{"compound": "GaAuTi", "space_group": "F-43m", "method": "r²SCAN", "distance to the convex hull [meV/atom]": 17, "cohesion energy [eV/atom]": 4.12, "mass density [g/cm^3]": 9.44, "formation energy with SOC [eV/atom]": -0.518}
{"compound": "AgRu₃Sc₄", "space_group": "R-3m", "method": "r²SCAN", "calculated bandgap energy [eV]": 0.00}
{"compound": "HfH₂Po", "space_group": "R3m", "method": "HSE06", "calculated bandgap energy [eV]": 0.55}
{"compound": "PdCrZr₂", "space_group": "P4/mmm", "method": "r²SCAN", "real part of the dielectric constant at a wavelength of 633 nm": -0.34, "dielectric loss factor ε″ at 633 nm wavelength": 22}
{"compound": "Ru₄Cu₃O₁₂", "space_group": "Im-3", "method": "r²SCAN+U", "absorptive part of the interband relative permittivity at 0.5 eV": 5.6, "absorptive part of the interband relative permittivity at 0.75 eV": 4.4, "absorptive part of the interband relative permittivity at 1 eV": 1.7, "absorptive part of the interband relative permittivity at 1.25 eV": 1.6, "absorptive part of the interband relative permittivity at 1.5 eV": 5.5, "absorptive part of the interband relative permittivity at 2 eV": 7.1}
{"compound": "Ga₂ZnAg₉", "space_group": "P4/mmm", "method": "r²SCAN", "absorptive part of the interband relative permittivity at 3 eV": 2.9, "absorptive part of the interband relative permittivity at 5 eV": 4.0}
{"compound": "Ba2Sr3As4", "space_group": "P21/c", "method": "r²SCAN+rVV10", "n-type DOS effective mass [m₀]": 2.8, "effective DOS Nc (T = 300 K) [cm⁻³]": 1.2e+20, "energy separation between the two lowest conduction bands [eV]": 0.00, "hole effective mass mh* [m₀]": 1.8, "valence-band density-of-states effective mass [m₀]": 3.0, "Nv at 300 K [cm⁻³]": 1.3e+20}
{"compound": "GaNb₃Si", "space_group": "Cmmm", "method": "r²SCAN", "absorptive part of the interband relative permittivity at 0.5 eV": 64, "absorptive part of the interband relative permittivity at 0.75 eV": 45, "absorptive part of the interband relative permittivity at 1 eV": 36, "absorptive part of the interband relative permittivity at 1.25 eV": 30, "absorptive part of the interband relative permittivity at 1.5 eV": 25, "absorptive part of the interband relative permittivity at 2 eV": 21}
{"compound": "ZnY₅Si₂", "space_group": "I4/mcm", "method": "r²SCAN", "absorptive part of the interband relative permittivity at 0.5 eV": 78, "absorptive part of the interband relative permittivity at 0.75 eV": 50, "absorptive part of the interband relative permittivity at 1 eV": 29, "absorptive part of the interband relative permittivity at 1.25 eV": 20, "absorptive part of the interband relative permittivity at 1.5 eV": 19, "absorptive part of the interband relative permittivity at 2 eV": 11}
{"compound": "CePbTlBr₆", "space_group": "P-31c", "method": "r²SCAN+U", "formation enthalpy [eV/atom]": -1.56}
{"compound": "C₁₈H₁₇NO₄", "space_group": "P2₁", "method": "r²SCAN+rVV10", "calculated Eg^dir [eV]": 2.71}
{"compound": "Np₃PaK₄S₈", "space_group": "R-3m", "method": "r²SCAN+rVV10", "distance between the nearest protactinium and sulfur atoms [angstrom]": 2.78, "distance between the nearest neptunium and sulfur atoms [angstrom]": 2.82, "distance between the nearest potassium and sulfur atoms [angstrom]": 3.16}
{"compound": "BiAu₂La₂", "space_group": "P4/mbm", "method": "r²SCAN+rVV10", "size of the Bi NMR quadrupolar coupling CQ [MHz]": 597, "highest ν_NQR(Bi) [MHz]": 99.5}
{"compound": "AuPt₂Sc₂", "space_group": "P4/mbm", "method": "r²SCAN", "real part of the dielectric constant at a wavelength of 633 nm": -4.5, "dielectric loss factor ε″ at 633 nm wavelength": 16}
{"compound": "TaCaAs₂", "space_group": "R-3m", "method": "r²SCAN", "absorptive part of the interband relative permittivity at 3 eV": 9.0, "absorptive part of the interband relative permittivity at 5 eV": 12}
{"compound": "NpMgCa₂O₆", "space_group": "P2₁/c", "method": "r²SCAN", "atomic volume [A^3/atom]": 12.6}